potassium calcium chloride KCaCl3 (space group Cmcm), substitutional Bi on the Ca site, 1 of 6 replaced by DD-r2SCANH (remark: doubtful) → computed largest energy gap near the Fermi level 3.917 eV
hafnium niobium germanide HfNb2Ge (space group Cmcm) by DFT (PBEsol) (remark: without LO-TO splitting) → maximum zone-center phonon frequency (no LO-TO splitting) 271 cm-1
Cs2VF6 (space group Fm-3m) by DFT (r2SCAN) → unit-cell parameter a 8.979 angstrom [measured: a = 9.03 Å (K2PtCl6 type)]
hafnium titanium iridium oxide Hf2TiIrO8, (010)-oriented slab, ~10 Å thick ({110} of the parent tetragonal lattice) by DFT (PBEsol) → density of states within about 0.2 eV of the Fermi energy 0.296 states/eV per atom, DOS spin polarization near EF -68.64 %, largest atomic spin magnetic moment 0.617 μB